Calculated properties

Rh<sub>3</sub>Ni<sub>3</sub>Cu<sub>2</sub>Al<sub>8</sub> (P4/mmm), neutral Ni antisite on the Cu site, 32-atom supercell by DFT (r2SCAN) → density of electronic states g(E) within roughly 0.4 eV on either side of the Fermi level 0.386 states/eV per atom
GeO<sub>2</sub> (germanium oxide) (C2/m), (001) surface, film thickness 6.0 Å by hybrid DFT (HSE06) → calculated electronic band gap 4.73 eV; vs observed: bulk GeO2 (amorphous): optical gap 5.63 eV
Nb2RhAl3 (P63/mmc), neutral Rh vacancy, 36-atom cell by HSE12s → density of electronic states g(E) within roughly 0.4 eV on either side of the Fermi level 0.507 states/eV per atom
Pd<sub>7</sub>Cu<sub>3</sub> (C2/m), neutral interstitial O, 30-atom supercell by r2SCAN+D3(BJ) → density of electronic states g(E) within roughly 0.4 eV on either side of the Fermi level 0.938 states/eV per atom
δ-Pd<sub>2</sub>Al<sub>3</sub> by DFT (r2SCAN) → density of electronic states g(E) within roughly 0.4 eV on either side of the Fermi level 0.218 states/eV per atom
MgPt<sub>7</sub>Ge<sub>2</sub>Bi<sub>2</sub> (Fmmm), substitutional Sb impurity at the Ge site, 1/4 substitution by DFT (r2SCAN) → substitutional energy -0.10 eV
MgScIrNi (F-43m) by DFT (r2SCAN) → density of electronic states g(E) within roughly 0.2 eV on either side of the Fermi level 0.358 states/eV per atom, average Fermi velocity 4.302 10⁵ m/s
SrHgO<sub>2</sub>, (11-20) slab, approximately 12 Å thick, with Cd on the outermost Hg sites by optB88-vdW → electron affinity (EA) 2.30 eV
Fe2Pd3Ni3 (Pmmm), Zn substituting for Ni (site 2 of 3), 1 in 12 by MACE-MPA-0 (machine-learned potential) → substitutional energy -0.31 eV
SnH<sub>2</sub>F<sub>2</sub> (P2<sub>1</sub>), substitutional In impurity at the Sn site, 1/6 substitution by GW (G0W0 from r2SCAN) → calculated highest occupied to lowest unoccupied eigenvalue gap 2.921 eV
VSb<sub>2</sub>Se<sub>4</sub> (P-1), substitutional Ti impurity at the vanadium site (site 1 of 2), 1/4 substitution by PBEsol+DMFT → maximum PM-phase persistent d-shell moment 3.008 μB, maximum instantaneous local moment of a d shell 3.137 μB
alpha-molybdenum diboride, substitutional Ga impurity at the Mo site, 1/8 substitution by PBEsol+D3(BJ) → substitutional energy 2.87 eV
TmPtP (P-6m2) by DFT (LDA) → net magnetization 0.47 Bohr magnetons per atom
ScNi<sub>2</sub>Sb (P6<sub>3</sub>/mmc) by hybrid DFT (HSE06) (remark: doubtful: it includes the strain energy of another functional's geometry) → formation energy per atom -0.69 eV atom⁻¹
NiCu<sub>2</sub>Si (I-4m2), (100) surface, film thickness 5.4 Å by DFT (r2SCAN) → mean nearest-neighbour distance 2.406 angstrom, film thickness (nucleus to nucleus) 3.655 angstrom, shortest interatomic contact 2.363 angstrom
NbVP (P31m), substitutional W impurity at the vanadium site, 1/9 substitution by DFT (r2SCAN) → density of electronic states g(E) within roughly 0.4 eV on either side of the Fermi level 0.520 states/eV per atom
rhombohedral perovskite lanthanum chromium oxide, substitutional Co impurity at the Cr site, 1/8 substitution by DFT (r2SCAN) → unit cell dimension a 5.539 angstrom, cell length c 13.26 angstrom, mean dopant-site bond length (CN = 6) 2.000 angstrom, relative change in mean atomic volume -0.047 %
Ag4Al3 (Immm), (100) surface, 6.1 Å film by DFT-PBEsol → calculated electronic band gap 0.00 eV
TiHf<sub>2</sub>NbO<sub>8</sub> (Pmm2), substitutional Zr impurity at the Hf site (site 2 of 2), 1/4 substitution by DFT (r2SCAN) → density of electronic states g(E) within roughly 0.4 eV on either side of the Fermi level 0.134 states/eV per atom
Ta<sub>2</sub>RuSi<sub>2</sub> (C2/m) by DFT-PBEsol (remark: without LO-TO splitting) → maximum zone-center phonon frequency (no LO-TO splitting) 497 cm^-1
TiNi<sub>4</sub> (I4/m) by MACE-MPA-0 (machine-learned potential) (remark: without LO-TO splitting) → maximum zone-center phonon frequency (no LO-TO splitting) 210 cm^-1
CaMg2Cu4 (I4/mcm), (101) surface, 11.1 Å film by hybrid DFT (HSE06) → density of electronic states g(E) within roughly 0.2 eV on either side of the Fermi level 0.330 states/eV per atom
HfTi<sub>2</sub>AlN (Cmcm), (110) surface, film thickness 11.9 Å by SG4 → WF 3.31 eV
Mn<sub>2</sub>CoO<sub>6</sub> (C2/m) by HSEsol (remark: not the ground state) → calculated electronic band gap 2.44 eV